Calculated properties

r2SCAN+rVV10 run on amorphous As2Se3, reaction As-Se + HCl → As-Cl + H-Se of one molecule with one As-Se bond, at one 2.4 Å bond picked as typical, with the attacked As bonded to 3 Se, and the leaving Se to 1 Se and 1 As at an angle of 97° to the bond (remark: this method missed its lab check on reaction energies; a learned potential made the glass; includes a lasting rearrangement of the glass) finished: change in Gibbs free energy on reaction at 1 bar per gaseous species and 25 °C = 0.76 eV, change in Gibbs free energy on reaction at 1 bar per gaseous species and 400 °C = 1.30 eV, change in Gibbs free energy on reaction at 1 bar per gaseous species and 900 °C = 1.98 eV